Relaxed structures from a DFT study of an O vacancy holding one H in amorphous In-Sc oxide (In:Sc = 5:1)

They can include metastable forms and reference structures, such as a clean host or a free molecule. Learned potentials proposed many of the starting structures, and made any amorphous part.

A periodic cell (HIn50O89Sc10, charge +1), relaxed in r2SCAN:
150
Lattice="12.5351 0 0 0 12.5351 0 0 0 12.5351" pbc="T T T"
Sc 11.137 10.667 0.04
In 5.535 11.803 0.042
O 9.372 11.808 0.234
In 8.841 1.31 0.253
O 5.7 4.695 0.441
In 0.568 4.951 0.379
Sc 10.444 7.467 0.362
O 1.609 1.088 0.512
O 8.345 3.491 0.45
Sc 7.514 5.55 0.46
O 6.691 0.867 0.605
O 1.954 9.172 0.632
In 4.109 9.267 0.562
In 1.662 11.439 0.692
In 5.742 2.675 0.876
O 7.188 7.472 0.909
In 3.957 5.596 1.049
O 9.552 5.719 1.141
O 3.646 2.889 1.161
O 10.057 9.304 1.41
O 12.254 11.363 1.536
In 8.276 10.469 1.595
O 11.702 4.019 1.661
O 1.952 5.645 1.765
O 4.007 7.619 1.838
O 4.849 10.856 1.816
O 11.964 7.277 1.929
O 9.38 1.692 2.245
In 1.501 7.808 2.177
In 2.521 1.567 2.359
Sc 8.546 3.513 2.573
O 7.404 5.17 2.588
O 2.233 11.89 2.744
O 6.55 2.722 2.821
In 10.964 5.705 2.993
In 7.792 7.209 2.993
O 8.008 11.928 3.109
Sc 10.892 8.856 3.235
O 7.832 9.235 3.209
O 4.21 5.206 3.299
Sc 9.912 0.213 3.483
O 0.489 9.248 3.474
In 0.279 11.429 3.53
O 1.617 2.9 3.687
In 11.985 3.059 3.694
O 9.75 7.221 3.692
In 4.148 11.558 3.754
O 11.889 0.946 3.927
O 3.878 1.224 3.891
O 9.998 3.989 3.905
In 2.14 5.066 3.89
O 10.666 10.853 3.875
In 4.484 7.422 3.985
In 7.164 1.2 4.063
In 6.03 4.506 4.121
O 2.301 7.247 4.08
O 0.059 5.164 4.284
O 6.421 6.664 4.506
O 5.051 9.507 4.504
In 7.099 10.471 4.616
O 5.972 12.26 4.874
O 9.073 1.061 5.05
O 7.468 3.177 5.189
In 0.836 8.229 5.284
In 2.872 2.317 5.409
O 11.211 8.561 5.436
O 0.292 11.444 5.619
O 3.589 11.387 5.813
O 11.752 3.016 5.907
In 9.518 3.744 6.037
O 2.272 4.354 5.988
In 10.728 10.52 6.006
O 8.559 10.909 6.042
In 12.208 1.026 6.124
O 5.285 4.571 6.163
O 4.36 7.206 6.168
O 10.655 5.451 6.513
In 4.271 9.339 6.529
Sc 0.085 4.92 6.554
In 6.4 6.556 6.707
O 2.075 9.255 6.686
O 4.348 1.943 6.814
O 0.586 6.861 6.779
In 9.948 7.375 6.759
O 7.912 8.019 6.777
O 1.682 1.164 6.86
In 5.13 12.505 6.86
In 8.716 0.461 7.044
In 1.872 11.407 7.013
O 10.804 12.374 7.044
In 6.551 3.219 7.167
O 7.875 5.032 7.228
In 3.662 5.359 7.308
O 5.988 10.657 7.431
O 6.768 1.121 7.637
O 9.251 2.446 7.696
In 8.034 9.871 7.832
O 10.228 9.385 7.884
In 1.331 8.152 8.319
In 3.027 1.769 8.524
O 4.575 8.786 8.499
O 0.583 10.972 8.622
O 3.521 11.607 8.564
O 0.255 4.623 8.662
O 5.37 5.977 8.67
O 8.819 11.746 8.739
O 2.591 6.519 8.757
O 9.72 6.773 8.889
O 3.36 3.802 8.994
In 11.163 11.655 9.018
H 4.673 1.216 9.198
O 6.781 3.488 9.317
In 8.163 5.329 9.287
Sc 5.305 10.342 9.404
O 11.585 1.095 9.551
O 12.269 7.673 9.584
In 9.877 2.243 9.697
In 11.351 5.669 9.658
O 7.293 9.539 9.784
In 6.375 1.446 9.898
In 4.158 7.373 9.919
In 10.387 8.614 9.904
In 1.906 4.933 10.021
O 2.277 9.092 10.056
In 2.093 11.304 10.145
O 2.072 1.058 10.261
O 9.756 4.253 10.26
In 5.376 4.567 10.462
O 6.1 11.965 10.528
O 10.31 10.61 10.598
O 8.339 1.163 10.695
In 8.254 11.363 10.766
O 7.097 6.024 10.962
O 5.03 2.526 11.316
O 3.879 5.711 11.303
O 5.056 8.728 11.301
In 0.112 1.318 11.365
O 9.148 7.969 11.449
In 0.978 8.243 11.398
O 1.244 3.456 11.516
O 0.373 11.62 11.475
O 1.438 6.288 11.588
Sc 7.163 8.288 11.565
In 2.982 2.236 11.794
O 11.371 5.723 11.802
O 10.774 2.187 11.955
O 11.689 8.808 11.982
O 3.459 11.268 11.968
Sc 10.266 4.124 12.444
O 7.107 10.273 12.435

A periodic cell (HIn50O89Sc10, charge +1), relaxed in HSE06:
150
Lattice="12.5351 0 0 0 12.5351 0 0 0 12.5351" pbc="T T T"
Sc 11.135 10.665 0.025
In 5.542 11.802 0.056
O 9.366 11.809 0.212
In 8.842 1.313 0.253
In 0.604 4.959 0.36
Sc 10.446 7.474 0.351
O 1.565 1.081 0.518
O 8.373 3.489 0.489
O 5.697 4.687 0.507
Sc 7.523 5.527 0.476
O 6.685 0.879 0.59
O 1.953 9.146 0.632
In 4.094 9.288 0.562
In 1.646 11.437 0.687
In 5.733 2.668 0.89
O 7.194 7.446 0.904
In 4.002 5.691 1.042
O 9.563 5.738 1.105
O 3.669 2.734 1.168
O 10.064 9.308 1.407
O 12.25 11.33 1.535
O 11.736 4.043 1.646
In 8.291 10.464 1.59
O 1.99 5.669 1.735
O 4.821 10.874 1.815
O 11.969 7.282 1.921
O 4.046 7.659 1.858
In 1.49 7.815 2.186
O 9.345 1.666 2.259
In 2.49 1.525 2.372
Sc 8.534 3.486 2.611
O 7.443 5.164 2.608
O 2.21 11.861 2.739
O 6.533 2.712 2.847
In 10.971 5.703 2.967
In 7.793 7.211 2.986
O 8.012 11.912 3.099
Sc 10.9 8.853 3.23
O 7.785 9.233 3.183
O 4.221 5.227 3.308
Sc 9.908 0.205 3.494
O 0.479 9.238 3.49
In 0.264 11.416 3.527
O 9.758 7.226 3.638
O 1.619 2.904 3.671
In 12.003 3.067 3.688
In 4.123 11.547 3.767
O 11.875 0.951 3.922
O 3.808 1.18 3.926
O 10.031 3.982 3.881
In 2.154 5.07 3.87
O 10.659 10.848 3.882
In 7.167 1.18 4.045
In 4.487 7.432 4.004
In 6.043 4.524 4.123
O 2.3 7.254 4.072
O 0.074 5.164 4.263
O 6.425 6.671 4.503
O 5.045 9.509 4.531
In 7.094 10.474 4.597
O 5.963 12.257 4.851
O 9.037 1.028 5.05
O 7.528 3.222 5.167
In 0.835 8.232 5.29
In 2.839 2.307 5.419
O 11.2 8.559 5.445
O 0.289 11.445 5.609
O 3.586 11.37 5.832
O 11.758 3.013 5.899
In 9.549 3.756 6.025
O 2.291 4.36 5.968
In 10.707 10.51 6.006
O 8.537 10.885 6.04
In 12.198 1.017 6.11
O 5.322 4.556 6.173
O 4.379 7.206 6.18
Sc 0.086 4.931 6.534
O 10.659 5.468 6.489
In 4.262 9.34 6.548
In 6.409 6.552 6.711
O 2.061 9.25 6.703
O 4.298 1.911 6.817
O 0.6 6.857 6.766
In 9.944 7.378 6.787
O 7.911 8.007 6.812
In 5.133 12.518 6.833
O 1.652 1.163 6.86
In 8.709 0.463 7.045
In 1.861 11.407 7.014
O 10.794 12.368 7.029
In 6.63 3.239 7.164
O 7.889 5.053 7.26
In 3.687 5.336 7.305
O 5.977 10.689 7.45
O 6.765 1.146 7.602
O 9.252 2.453 7.682
In 8.018 9.873 7.838
O 10.203 9.376 7.884
In 1.346 8.112 8.32
In 3.022 1.757 8.528
O 4.581 8.806 8.515
O 0.246 4.647 8.649
O 0.571 11.037 8.619
O 3.499 11.598 8.587
O 5.372 5.977 8.672
O 8.815 11.755 8.731
O 2.619 6.506 8.752
O 9.736 6.762 8.903
O 3.342 3.795 8.969
In 11.154 11.68 9.013
H 4.676 1.186 9.192
O 6.782 3.485 9.312
In 8.183 5.329 9.309
Sc 5.293 10.38 9.398
O 11.552 1.104 9.578
O 12.264 7.68 9.57
In 9.857 2.251 9.694
In 11.363 5.675 9.674
O 7.285 9.565 9.792
In 6.36 1.462 9.906
In 4.179 7.375 9.912
In 10.39 8.621 9.901
In 1.903 4.918 9.991
O 2.239 9.098 10.046
In 2.071 11.301 10.143
O 2.068 1.065 10.267
O 9.77 4.247 10.264
In 5.384 4.576 10.453
O 6.1 11.978 10.548
O 10.311 10.616 10.58
O 8.329 1.178 10.693
In 8.251 11.37 10.757
O 7.11 5.986 10.976
O 5.019 2.565 11.306
O 3.932 5.751 11.319
O 5.053 8.721 11.323
In 0.1 1.313 11.376
O 9.147 7.992 11.443
In 0.974 8.228 11.392
O 1.279 3.466 11.515
O 1.447 6.278 11.539
O 0.366 11.625 11.479
Sc 7.162 8.303 11.586
In 2.978 2.21 11.804
O 11.394 5.717 11.801
O 10.776 2.188 11.978
O 11.694 8.81 11.971
O 3.444 11.267 11.979
Sc 10.286 4.126 12.461
O 7.106 10.273 12.451

A periodic cell (HIn50O89Sc10, charge +1), relaxed in r2SCAN:
150
Lattice="12.5351 0 0 0 12.5351 0 0 0 12.5351" pbc="T T T"
Sc 11.129 10.665 0.046
In 5.428 12.048 0.106
O 9.398 11.801 0.245
In 8.959 1.332 0.251
In 0.612 4.963 0.359
Sc 10.475 7.513 0.357
O 6.886 0.874 0.523
Sc 7.422 5.539 0.54
In 4.106 9.39 0.529
O 1.469 1.132 0.56
O 8.349 3.517 0.563
O 1.943 9.238 0.629
In 1.604 11.458 0.695
O 4.167 1.626 0.829
In 5.994 2.728 0.78
In 3.891 5.841 0.85
O 5.583 4.764 0.958
O 7.157 7.482 0.997
O 9.55 5.821 1.069
O 10.069 9.308 1.422
O 11.713 4.072 1.643
In 8.249 10.476 1.576
O 12.22 11.365 1.566
O 1.987 5.654 1.758
O 3.959 7.731 1.806
O 4.852 10.922 1.818
O 11.988 7.297 1.919
In 1.503 7.867 2.183
In 2.636 1.458 2.332
O 9.471 1.681 2.251
Sc 8.562 3.431 2.722
O 7.585 5.161 2.696
O 6.528 2.69 2.819
O 2.234 11.868 2.756
In 10.991 5.707 2.967
In 7.855 7.219 3.025
O 7.972 11.923 3.094
O 7.97 9.244 3.246
Sc 10.878 8.87 3.259
O 4.184 5.282 3.395
Sc 9.891 0.196 3.5
O 0.47 9.266 3.501
In 0.263 11.444 3.547
O 1.703 2.888 3.564
In 12.052 3.052 3.665
O 9.807 7.2 3.748
In 4.156 11.515 3.776
O 3.921 1.204 3.948
O 10.078 3.989 3.931
In 2.15 5.079 3.863
O 10.65 10.848 3.913
O 11.877 0.953 3.952
In 7.086 1.148 4.04
In 6.019 4.527 4.034
In 4.473 7.426 3.968
O 2.302 7.29 4.074
O 0.085 5.147 4.275
O 6.418 6.698 4.468
O 5.072 9.488 4.513
In 7.12 10.441 4.619
O 5.968 12.206 4.924
O 8.988 1.027 5.032
O 7.532 3.223 5.104
In 0.854 8.248 5.313
In 2.898 2.307 5.423
O 11.245 8.549 5.5
O 0.259 11.441 5.628
O 3.573 11.34 5.814
O 11.772 3.039 5.919
O 2.275 4.321 5.938
In 9.585 3.811 6.047
In 10.738 10.513 6.038
In 12.182 1.04 6.134
O 5.322 4.554 6.137
O 8.547 10.894 6.066
O 4.39 7.202 6.195
Sc 0.148 4.91 6.562
O 10.736 5.492 6.617
In 6.452 6.516 6.625
In 4.289 9.324 6.566
O 2.082 9.29 6.72
O 1.654 1.191 6.806
O 0.79 6.807 6.77
In 9.93 7.39 6.795
O 7.901 8.039 6.759
O 4.337 1.904 6.907
In 5.083 12.45 6.892
In 8.679 0.428 7.024
In 1.847 11.453 6.995
O 10.757 12.396 7.038
In 6.662 3.21 7.073
O 7.953 5.067 7.212
In 3.638 5.388 7.198
O 5.936 10.611 7.508
O 9.188 2.447 7.629
O 6.724 1.081 7.659
O 10.209 9.41 7.908
In 8.013 9.869 7.859
In 1.44 8.128 8.346
O 3.443 11.965 8.536
In 3.013 1.707 8.567
O 4.445 8.823 8.584
O 0.518 11.086 8.581
O 0.28 4.632 8.699
O 5.568 5.915 8.656
O 3.298 3.877 8.795
O 2.727 6.533 8.808
O 8.733 11.746 8.76
O 9.661 6.829 8.928
In 11.093 11.706 9.021
O 6.835 3.418 9.186
In 8.008 5.428 9.331
O 11.489 1.143 9.558
In 9.83 2.34 9.637
In 11.294 5.667 9.59
O 12.313 7.63 9.555
Sc 5.369 10.243 9.565
In 6.518 1.374 9.819
O 7.266 9.497 9.814
In 4.42 7.231 9.901
In 10.449 8.638 9.917
In 1.928 4.972 10.031
O 2.179 9.241 10.044
In 5.104 4.166 10.082
In 1.99 11.362 10.111
O 1.815 1.045 10.197
O 4.482 1.982 10.213
O 9.673 4.319 10.254
O 6.058 11.995 10.531
O 10.29 10.637 10.597
O 8.422 1.166 10.685
In 8.236 11.355 10.833
O 7.139 6.164 11.091
O 4.041 5.542 11.215
O 5.051 8.7 11.309
In 0.001 1.291 11.394
In 1.014 8.253 11.393
H 6.081 3.244 11.527
O 9.181 8.104 11.486
O 0.292 11.638 11.502
O 1.513 3.523 11.582
Sc 7.204 8.26 11.644
In 2.956 1.936 11.718
O 11.469 5.716 11.749
O 1.662 6.357 11.687
O 11.717 8.829 11.935
O 3.414 11.348 11.947
O 10.784 2.288 11.977
O 7.043 10.328 12.444
Sc 10.233 4.221 12.456

A periodic cell (HIn50O89Sc10, charge +1), relaxed in HSE06:
150
Lattice="12.5351 0 0 0 12.5351 0 0 0 12.5351" pbc="T T T"
Sc 11.08 10.678 0.035
O 9.265 11.725 0.213
In 5.385 12.076 0.172
In 8.89 1.302 0.313
Sc 10.504 7.495 0.321
In 0.664 5.117 0.376
O 1.488 1.119 0.514
In 3.973 6.094 0.501
O 8.373 3.493 0.65
Sc 7.503 5.527 0.622
O 1.925 9.246 0.65
In 4.098 9.397 0.589
In 1.57 11.445 0.679
O 4.144 1.665 0.786
In 5.96 2.827 0.851
O 5.572 4.873 0.867
O 6.792 0.811 1.028
O 9.627 5.804 1.033
O 7.341 7.54 1.093
O 10.161 9.257 1.451
In 8.245 10.217 1.524
O 12.168 11.413 1.536
O 11.809 4.007 1.574
O 12.245 6.97 1.559
O 2.226 5.587 1.671
O 3.943 7.756 1.891
O 4.799 10.934 1.866
In 1.534 7.835 2.173
In 2.626 1.406 2.282
O 9.212 1.578 2.344
O 7.583 5.137 2.712
O 2.146 11.807 2.75
In 11.103 5.657 2.836
O 6.419 2.757 2.959
Sc 8.508 3.388 2.973
O 8.055 11.634 3.025
In 7.93 7.133 3.121
In 6.925 0.804 3.288
Sc 10.633 8.933 3.423
O 8.264 9.132 3.418
O 1.708 2.836 3.516
O 0.272 9.145 3.453
In 0.169 11.383 3.519
Sc 9.784 0.189 3.632
In 12.104 3.027 3.611
In 2.186 5.06 3.75
O 4.223 5.278 3.711
O 9.938 7.08 3.686
In 4.054 11.429 3.773
O 3.83 1.105 3.929
O 10.204 3.956 3.857
O 11.777 0.958 3.973
In 4.481 7.393 4
O 10.614 10.887 4.024
O 2.281 7.311 4.069
In 6.07 4.564 4.187
O 0.149 5.128 4.204
O 6.47 6.723 4.554
O 5.1 9.435 4.557
In 7.146 10.348 4.627
O 5.944 12.118 4.663
O 8.578 1.002 4.915
O 7.812 3.627 5.119
In 0.795 8.231 5.28
In 2.822 2.267 5.366
O 11.171 8.555 5.592
O 0.246 11.42 5.605
O 3.575 11.325 5.834
O 11.811 3.054 5.925
O 2.26 4.289 5.861
In 9.74 3.917 6.017
In 12.173 1.037 6.115
In 10.733 10.521 6.128
O 8.518 10.876 6.097
O 5.452 4.548 6.321
O 4.421 7.215 6.258
Sc 0.215 4.918 6.533
In 5.175 0.049 6.587
O 10.819 5.563 6.643
In 4.264 9.326 6.582
In 6.494 6.537 6.723
O 0.862 6.8 6.725
O 2.053 9.286 6.706
O 1.615 1.149 6.788
O 4.216 1.84 6.836
O 7.904 8.092 6.848
In 8.583 0.442 6.927
In 9.902 7.396 6.92
In 1.83 11.441 6.98
O 10.686 12.462 6.985
In 6.998 3.296 7.095
In 3.595 5.384 7.055
O 8.076 5.21 7.355
O 5.926 10.774 7.391
O 6.678 1.181 7.65
O 9.139 2.487 7.567
In 7.99 9.915 7.929
O 10.184 9.473 7.984
In 1.444 8.094 8.328
In 2.995 1.687 8.53
O 0.471 11.215 8.548
O 3.258 3.896 8.624
O 3.477 11.889 8.628
O 0.343 4.691 8.661
O 2.809 6.562 8.739
O 4.506 8.973 8.654
O 8.684 11.84 8.745
O 5.749 6.053 8.758
O 9.726 6.866 9.021
In 11.025 11.783 9
O 6.898 3.466 9.246
Sc 5.221 10.667 9.285
In 8.056 5.494 9.445
O 12.344 7.632 9.546
O 11.422 1.199 9.569
In 9.725 2.322 9.629
In 11.339 5.644 9.588
In 5.061 4.188 9.786
O 7.106 9.655 9.846
In 6.477 1.456 9.867
In 4.448 7.296 9.853
In 1.985 5.002 9.996
In 10.504 8.681 9.961
O 2.124 9.28 9.999
O 4.428 2.09 10.141
In 1.928 11.384 10.101
O 1.815 1.073 10.189
O 9.713 4.28 10.251
O 10.277 10.702 10.575
O 6.026 12.106 10.642
O 8.36 1.168 10.765
In 8.179 11.329 10.832
O 4.012 5.387 11.015
O 7.279 6.188 11.213
In 12.511 1.301 11.392
In 1.03 8.288 11.398
O 1.486 3.597 11.544
O 9.169 8.249 11.523
O 0.276 11.654 11.496
H 6.196 2.794 11.587
In 2.925 2.061 11.694
O 11.501 5.666 11.694
O 1.8 6.443 11.663
O 4.918 8.051 11.741
Sc 7.172 8.229 11.707
O 11.717 8.862 11.887
O 3.436 11.272 11.976
O 10.747 2.188 12.068
Sc 10.289 4.154 12.49
O 6.881 10.255 12.515

A periodic cell (HIn50O89Sc10, charge +1), relaxed in r2SCAN:
150
Lattice="12.5351 0 0 0 12.5351 0 0 0 12.5351" pbc="T T T"
Sc 11.203 10.643 0.049
In 5.551 11.859 0.029
In 8.902 1.317 0.235
O 9.425 11.796 0.216
In 0.76 4.88 0.333
O 8.485 3.503 0.445
O 5.688 4.449 0.429
Sc 10.483 7.458 0.379
O 6.79 0.894 0.473
O 1.744 1.172 0.489
O 2.885 3.928 0.538
Sc 7.502 5.401 0.456
In 4.161 9.302 0.526
O 2.013 9.162 0.62
In 1.734 11.51 0.681
O 7.192 7.369 0.892
In 5.449 2.417 1.027
In 4.052 5.755 0.992
O 9.586 5.724 1.169
H 2.766 3.592 1.435
O 10.057 9.321 1.403
O 12.331 11.4 1.518
O 11.816 4.042 1.634
In 8.294 10.51 1.579
O 1.903 5.938 1.761
O 4.244 7.692 1.828
O 4.893 10.895 1.807
O 11.865 7.362 2.056
O 9.451 1.654 2.227
In 1.401 7.931 2.204
In 2.948 1.469 2.311
Sc 8.567 3.446 2.523
O 7.413 5.12 2.572
O 6.602 2.67 2.826
O 2.316 11.914 2.769
In 10.937 5.693 3.012
In 7.808 7.174 2.954
O 7.991 11.949 3.127
O 4.214 5.2 3.211
O 7.886 9.221 3.178
Sc 10.823 8.854 3.259
Sc 9.899 0.235 3.522
O 1.812 2.929 3.505
O 0.471 9.326 3.506
In 0.301 11.491 3.508
In 12.111 3.046 3.595
In 2.151 5.148 3.806
O 9.708 7.186 3.791
In 4.217 11.518 3.798
O 11.904 0.96 3.911
O 10.024 3.926 3.85
In 4.531 7.481 3.939
O 10.664 10.887 3.864
O 4 1.207 4.12
In 6.027 4.479 4.075
O 2.352 7.335 4.086
In 7.125 1.203 4.158
O 0.088 5.143 4.242
O 6.427 6.636 4.475
O 5.112 9.535 4.506
In 7.159 10.458 4.599
O 6.026 12.222 4.998
O 9.074 1.111 5.107
O 7.388 3.141 5.273
In 0.854 8.286 5.286
In 2.922 2.402 5.436
O 11.217 8.581 5.427
O 0.278 11.457 5.605
O 11.762 3.028 5.833
O 3.61 11.354 5.84
In 9.502 3.655 5.976
O 2.266 4.402 5.964
In 10.744 10.539 5.993
O 8.583 10.937 6.04
In 12.164 1.045 6.095
O 5.206 4.552 6.089
O 4.423 7.283 6.132
O 10.581 5.433 6.386
Sc 0.01 4.944 6.456
In 4.317 9.38 6.546
In 6.441 6.538 6.669
O 0.567 6.879 6.746
In 9.936 7.364 6.682
O 7.909 8.036 6.726
O 2.091 9.262 6.711
O 1.639 1.21 6.765
O 4.31 1.984 7.04
In 1.854 11.421 6.97
In 5.113 12.486 6.951
In 8.698 0.474 7.106
In 3.646 5.55 7.136
O 10.8 12.381 7.057
In 6.429 3.236 7.22
O 7.808 4.995 7.26
O 6.002 10.627 7.507
O 9.274 2.446 7.719
O 6.713 1.13 7.796
In 8.064 9.87 7.804
O 10.242 9.377 7.86
In 1.304 8.145 8.317
In 2.835 1.627 8.512
O 0.093 4.603 8.536
O 4.454 8.881 8.54
O 3.449 11.989 8.5
O 5.29 5.941 8.594
O 0.614 10.934 8.602
O 2.553 6.432 8.706
O 9.696 6.759 8.834
O 8.825 11.705 8.751
In 11.195 11.633 9.013
In 8.15 5.299 9.299
O 6.704 3.484 9.374
O 11.622 1.058 9.542
O 3.278 3.486 9.527
O 12.256 7.655 9.596
Sc 5.506 10.196 9.56
In 9.975 2.269 9.705
In 11.308 5.682 9.688
In 1.713 4.815 9.84
O 7.399 9.458 9.786
In 4.137 7.366 9.872
In 10.363 8.594 9.865
In 6.504 1.459 10.007
O 2.254 9.051 10.057
In 2.102 11.257 10.14
O 1.992 0.938 10.259
O 9.767 4.268 10.279
O 6.085 11.989 10.462
In 5.321 4.5 10.591
O 10.371 10.569 10.595
O 8.455 1.126 10.665
In 8.328 11.347 10.797
O 7.115 5.987 10.976
O 5.131 8.783 11.239
O 4.981 2.323 11.292
O 0.916 3.369 11.311
In 0.09 1.283 11.403
O 4.133 5.966 11.39
O 1.543 6.173 11.427
O 9.191 7.949 11.449
In 1.014 8.134 11.419
O 0.398 11.593 11.494
In 2.883 2.34 11.575
Sc 7.204 8.19 11.596
O 11.45 5.771 11.829
O 10.769 2.171 11.949
O 3.5 11.225 11.93
O 11.777 8.78 12.059
O 7.13 10.288 12.403
Sc 10.395 4.145 12.491

A periodic cell (HIn50O89Sc10, charge +1), relaxed in HSE06:
150
Lattice="12.5351 0 0 0 12.5351 0 0 0 12.5351" pbc="T T T"
Sc 11.207 10.649 0.035
In 5.55 11.848 0.042
In 8.887 1.315 0.25
O 9.424 11.798 0.208
In 0.77 4.886 0.323
Sc 10.492 7.468 0.368
O 6.771 0.886 0.505
O 1.752 1.182 0.488
O 8.507 3.501 0.484
O 2.901 3.944 0.491
O 5.707 4.434 0.452
Sc 7.534 5.4 0.484
In 4.137 9.297 0.516
O 2.008 9.13 0.619
In 1.731 11.53 0.675
O 7.214 7.358 0.891
In 4.062 5.757 0.988
In 5.432 2.401 1.063
O 9.6 5.74 1.136
H 2.831 3.58 1.378
O 10.074 9.326 1.407
O 12.343 11.361 1.521
O 11.826 4.055 1.633
In 8.313 10.502 1.578
O 1.916 5.928 1.754
O 4.266 7.684 1.814
O 4.853 10.892 1.795
O 11.881 7.359 2.033
O 9.417 1.635 2.248
In 1.404 7.917 2.203
In 2.925 1.477 2.321
Sc 8.564 3.428 2.556
O 7.444 5.12 2.589
O 2.299 11.915 2.761
O 6.59 2.67 2.856
In 10.944 5.694 2.988
In 7.811 7.186 2.954
O 7.804 9.226 3.146
O 7.993 11.935 3.123
O 4.221 5.198 3.21
Sc 10.861 8.853 3.251
Sc 9.891 0.221 3.532
O 1.798 2.926 3.518
O 0.477 9.309 3.518
In 0.295 11.483 3.505
In 12.107 3.054 3.604
O 9.725 7.207 3.723
In 2.158 5.142 3.794
In 4.192 11.518 3.802
O 11.884 0.967 3.908
O 10.035 3.935 3.851
In 4.534 7.498 3.929
O 10.662 10.877 3.871
O 3.946 1.179 4.127
In 6.037 4.494 4.075
O 2.356 7.332 4.071
In 7.131 1.197 4.162
O 0.093 5.142 4.234
O 6.426 6.646 4.466
O 5.094 9.549 4.515
In 7.147 10.473 4.581
O 6.013 12.232 4.989
O 9.043 1.064 5.11
O 7.425 3.158 5.273
In 0.865 8.282 5.293
In 2.901 2.388 5.441
O 11.221 8.575 5.443
O 0.272 11.465 5.592
O 11.756 3.029 5.84
O 3.597 11.342 5.848
O 2.297 4.406 5.947
In 9.511 3.69 5.997
In 10.727 10.528 5.993
O 8.562 10.904 6.04
In 12.148 1.041 6.084
O 5.241 4.55 6.088
O 4.43 7.299 6.112
Sc 0.019 4.949 6.45
O 10.597 5.457 6.395
In 4.305 9.383 6.558
In 6.465 6.538 6.657
O 0.624 6.863 6.733
In 9.953 7.38 6.737
O 2.072 9.264 6.728
O 1.61 1.22 6.758
O 7.927 8.017 6.757
In 5.093 12.488 6.944
O 4.279 1.966 7.033
In 1.839 11.424 6.964
O 10.786 12.372 7.041
In 8.688 0.473 7.107
In 3.676 5.564 7.098
In 6.462 3.247 7.222
O 7.831 4.99 7.279
O 5.978 10.633 7.523
O 9.268 2.438 7.713
O 6.697 1.14 7.788
In 8.05 9.867 7.811
O 10.223 9.37 7.87
In 1.355 8.094 8.325
In 2.807 1.616 8.504
O 0.117 4.635 8.536
O 5.356 5.987 8.52
O 3.425 12.006 8.496
O 4.414 8.893 8.56
O 0.593 11.04 8.593
O 2.618 6.409 8.708
O 8.806 11.713 8.747
O 9.711 6.754 8.864
In 11.177 11.668 9.01
In 8.154 5.31 9.309
O 6.682 3.478 9.382
O 3.246 3.441 9.545
O 11.576 1.081 9.558
O 12.267 7.642 9.57
Sc 5.489 10.199 9.566
In 9.932 2.272 9.714
In 11.319 5.675 9.696
In 1.734 4.813 9.841
In 4.248 7.309 9.834
O 7.378 9.472 9.787
In 10.397 8.601 9.877
In 6.485 1.445 9.995
O 2.183 9.104 10.04
In 2.065 11.276 10.134
O 1.97 0.943 10.258
O 9.767 4.263 10.274
O 6.074 11.984 10.48
O 10.368 10.584 10.578
O 8.425 1.13 10.679
In 5.38 4.443 10.705
In 8.325 11.345 10.794
O 7.131 5.959 10.993
O 5.135 8.766 11.245
O 4.984 2.307 11.306
O 0.903 3.377 11.318
In 0.075 1.307 11.396
O 4.168 5.938 11.368
O 1.553 6.176 11.415
O 9.196 7.977 11.446
In 1.018 8.133 11.406
O 0.377 11.63 11.51
In 2.877 2.335 11.559
Sc 7.217 8.211 11.616
O 11.461 5.763 11.823
O 3.481 11.218 11.931
O 10.753 2.167 11.968
O 11.774 8.787 12.02
O 7.142 10.29 12.41
Sc 10.405 4.141 12.497
